Calculated properties

compound  space group  case  theory  remark  result
SiN2  Pa-3  (110) surface, 9.4 Å film  hybrid DFT (HSE06)  -  surface energy per unit area 4.79 J/m²
(100) Ba2AgSbO6 surface  I4/m, no. 87  thickness t = 8.4 Å  DFT (PBEsol)  -  surface energy per unit area 1.02 J/m²
HfNb2IrO8  Cmmm, no. 65  O_i[0], 24-atom simulation cell, with respect to the elemental phases  DFT (PBEsol)  -  E_form -0.23 eV
MgLa2CoO6  R-3, no. 148  -  LMBJ  -  max. atomic spin moment ms 0.683 μ_B
Rb2LiAlF6  P-3m1, no. 164  -  sX-LDA  -  calculated Eg (direct) 9.199 eV
(0001) Rh3Pt surface  P63/mmc, no. 194  thickness t = 6.6 Å  r²SCAN+SOC  -  surface energy per unit area 1.99 J/m²
Ca2Ru2O7  I41/amd, no. 141  Gd_Ca, substitution level 1/8  DFT (PBEsol)  -  lattice constant a 7.167 Å; unit-cell parameter c 10.13 Å; average bond length at the dopant site (2 nearest neighbors) 2.173 Å; relative change in volume per atom 0.180 %
(010) ScBi3S6 surface  P21/m, no. 11  thickness t = 7.7 Å  hybrid DFT (HSE06)  -  calculated energy band gap 1.91 eV
E-phase TiNiSi  -  Ni_Si[0], 24-atom simulation cell, with respect to the elemental phases  DFT (r2SCAN)  -  E_form 2.34 eV
(110) RhCoZnSn surface  F-43m, no. 216  thickness t = 8.6 Å  MS-B86bl  doubtful: it includes the strain energy of another functional's geometry  surface energy per unit area 1.24 J/m²
AuAg8In3  P3m1, no. 156  In_Au[0], 48-atom host supercell  DFT (PBEsol)  doubtful  density of states within about 0.4 eV of the Fermi energy 0.247 states/eV per atom
Ni2Si  P-62m, no. 189  -  r²SCAN+rVV10  -  density of states within about 0.2 eV of the Fermi energy 0.337 states/eV per atom